Computed values

amorphous SiO2 with 4.1 OH per nm², reaction O-[C4H12NSi]* + Ti(NMe2)4 → O-Ti(NMe2)3* + [C4H12NSi]NMe2 (Ti(NMe2)4 = tetrakis(dimethylamido)titanium) at a full inhibitor layer of bis(dimethylamino)dimethylsilane (bound by SiMe2(NMe2)2 + H* → SiC4H12N* + C2H7N; 2.1 per nm²), less one molecule per cell,, 1.45 nm² cell by ωB97M-V//r2SCAN+rVV10 (remark: not checked against measurements; a higher saddle may lie on the way; an unconfirmed saddle; one patch of a glass that a learned potential made; the reference layer relaxed to a lower form; the slab has a lower form) => transition-state energy (relative to the separated reactants) 0.57 eV, activation barrier (from the adsorbed state) 1.42 eV
bare monoclinic HfO2(001), ordered monolayer of the phosphonic acid C18H39O3P (R-PO(OH)2 → RPO3H* + H*, R = octadecyl, H* on a surface anion), 2.53 molecules per nm², 2 per cell by BEEF-vdW on rev-vdW-DF2 geometries (remark: not checked against measurements; protons moved, so the layer isn't quite the equation's product; includes a rearrangement of the surface) => reaction energy per molecule (from the uncoated surface and the gas, negative if favourable) -3.89 eV
reaction HMe-amd* → Me-amd* + H* on Ir(111), HMe-amd: N,N'-dimethylacetamidine, Me-amd: N,N'-dimethylacetamidinate by rev-vdW-DF2 (remark: not checked against measurements) => reaction energy (each species adsorbed separately) -0.14 eV
(2×1)-reconstructed Si(100) surface with one NH2/H pair on every dimer and all NH2 on the same side of the row, etch step (*Si)2(*SiH)Si(NH2) + HF(g) + H2O(g) → (*Si)(*SiH)SiF(NH2) + *SiH + H2O(g) (HF breaking the Si-Si back bond, with H2O as the proton's relay), cell area 1.18 nm² by r2SCAN+rVV10 (remark: its k-points omit Γ, so the gap may be too wide) => highest occupied level of the slab (before the step, relative to vacuum) -4.53 eV, lowest unoccupied level of the slab (before the step, relative to vacuum) -3.02 eV, highest occupied level of the slab (after the step, with any gaseous product gone, relative to vacuum) -4.59 eV
dissociation of adsorbed C2H2 into adsorbed CHC and H on O-precovered Mo(110) (10.7 O atoms per nm²), supercell area of 1.12 nm² by optB88-vdW//rev-vdW-DF2 (remark: the same calculation in rev-vdW-DF2 missed its lab check on clean surfaces' barriers; the layer has a lower arrangement that the search missed; the layer rearranges into a higher form than its reference, and a lower one may exist; any barrier to entering the layer is left out) => energy of the transition state relative to the gas-phase reactant -1.66 eV
amorphous InGaZnO4, Ga atom (bonded to 4 O at 1.77 to 1.89 Å), defect-free, quenched sample 8 by r2SCAN with semicore states (remark: such values missed their lab check; a learned potential made the glass) => quadrupole coupling C_Q of ⁷¹Ga -29.7 MHz
bare Ru(0001), reaction MoCl5 → MoCl5* (between the inhibitors) at a full inhibitor layer of acetylacetone (enol) (bound by Hacac → C5H7O2* + ½ H2; 2.5 per nm²), 1.57 nm² cell, gas at 10 Pa by transition-state theory on r2SCAN+rVV10 (remark: not checked against measurements; from a constrained structure, not a true saddle; the adsorbed precursor is ionized, so this holds only at about one per cell; the inhibitors move aside, over an unknown barrier; the top may be a constrained point on the way into the layer; with estimated vibrations) => log10 of the net rate per site in s⁻¹, ignoring competing reactions (250 °C) 4.1, log10 of the net rate per site in s⁻¹, ignoring competing reactions (400 °C) 4.1, log10 of the net rate per site in s⁻¹, ignoring competing reactions (550 °C) 4.0
H-loss channel forming SiBrI⁻ in DEA to gaseous SiHBrI by B2GP-PLYP-D3(BJ)//ωB97X-D3(BJ) (remark: not checked against measurements) => thermochemical threshold energy at 0 K 0.45 eV